Simulation summary

RbMgRhCl6(11-20) surface [P312, no. 149], 12.5 Å thick film / PBEsol / surface energy: 0.37 J/m²
Ba2Ir2SO3 [Pm] / mBEEF / density of states within about 0.4 eV of the Fermi level: 0.351 states/eV per atom
CsRb2Ag3P2 [R-3m, no. 166] / HSE06 / elastic constant C44: 12.20 GPa / Poisson's ratio (Hill average): 0.304 / longitudinal speed of sound in a polycrystal: 2.758 km/s / transverse speed of sound in a polycrystal: 1.462 km/s / elastic Debye temperature: 156.3 K
TiV3C2P2(11-20) surface [P3m1, no. 156], 4.6 Å thick film / HSEsol / density of states within about 0.2 eV of the Fermi level: 0.363 states/eV per atom